Calculated properties

When FeNaS2 (Cm) is calculated with the learned potential PET-OMATPES, at its own relaxed structure and not DFT's, the V (MLIP-relaxed) is 23.80 A^3/atom, the formation energy from geometry optimization with a machine learning interatomic potential alone is -0.729 eV/atom and the E_hull (ML potential only, no DFT relaxation) is 126 meV per atom.
We ran a learned potential, which relaxed it where DFT didn't on ReCaO3 (Pnma) and found that its V (MLIP-relaxed) is 11.62 A^3/atom, its formation energy from geometry optimization with a machine learning interatomic potential alone is -2.245 eV/atom and its E_hull (ML potential only, no DFT relaxation) is 47 meV per atom.
We ran a learned potential, which relaxed it where DFT didn't on Ga3Rh4Na3Ge2 (P4mm) and found that its V (MLIP-relaxed) is 18.16 A^3/atom, its formation energy from geometry optimization with a machine learning interatomic potential alone is -0.344 eV/atom and its E_hull (ML potential only, no DFT relaxation) is 186 meV per atom.
We ran the learned potential PET-MAD, at its own relaxed structure and not DFT's on AuCaSb (F-43m) and found that its V (MLIP-relaxed) is 25.77 A^3/atom, its formation energy from geometry optimization with a machine learning interatomic potential alone is -0.906 eV/atom and its E_hull (ML potential only, no DFT relaxation) is -141 meV per atom.
We ran a learned potential, which relaxed it where DFT didn't on Cd6Mg2Tm (P6/mmm) and found that its V (MLIP-relaxed) is 22.07 A^3/atom, its formation energy from geometry optimization with a machine learning interatomic potential alone is -0.124 eV/atom and its E_hull (ML potential only, no DFT relaxation) is 47 meV per atom.
When AsPTe3 (P1) is calculated with a learned potential, which relaxed it where DFT didn't, the V (MLIP-relaxed) is 29.72 A^3/atom, the formation energy from geometry optimization with a machine learning interatomic potential alone is 0.091 eV/atom and the E_hull (ML potential only, no DFT relaxation) is 94 meV per atom.
We ran a learned potential, which relaxed it where DFT didn't on Mo2Tl3Na2I11 (P-62m) and found that its V (MLIP-relaxed) is 35.70 A^3/atom, its formation energy from geometry optimization with a machine learning interatomic potential alone is -0.617 eV/atom and its E_hull (ML potential only, no DFT relaxation) is 75 meV per atom.
When Au2KAs3 (Ama2) is calculated with the learned potential PET-MAD, at its own relaxed structure and not DFT's, the V (MLIP-relaxed) is 29.35 A^3/atom, the formation energy from geometry optimization with a machine learning interatomic potential alone is -0.173 eV/atom and the E_hull (ML potential only, no DFT relaxation) is 103 meV per atom.
We ran the learned potential PET-OMATPES, at its own relaxed structure and not DFT's on KCo4Ga8 (P4/mmm) and found that its V (MLIP-relaxed) is 20.69 A^3/atom, its formation energy from geometry optimization with a machine learning interatomic potential alone is 0.022 eV/atom and its E_hull (ML potential only, no DFT relaxation) is 249 meV per atom.
When Nb2MnO6 (C2/m) is calculated with a learned potential, which relaxed it where DFT didn't, the V (MLIP-relaxed) is 12.58 A^3/atom, the formation energy from geometry optimization with a machine learning interatomic potential alone is -2.722 eV/atom and the E_hull (ML potential only, no DFT relaxation) is -11 meV per atom.
When As4S7 (P-1) is calculated with a learned potential, which relaxed it where DFT didn't, the V (MLIP-relaxed) is 26.17 A^3/atom, the formation energy from geometry optimization with a machine learning interatomic potential alone is -0.044 eV/atom and the E_hull (ML potential only, no DFT relaxation) is 123 meV per atom.
When gamma-Fe2SiO4 (Fd-3m) is calculated with the learned potential PET-OMATPES, at its own relaxed structure and not DFT's, the V (MLIP-relaxed) is 9.80 A^3/atom, the formation energy from geometry optimization with a machine learning interatomic potential alone is -2.022 eV/atom and the E_hull (ML potential only, no DFT relaxation) is 20 meV per atom.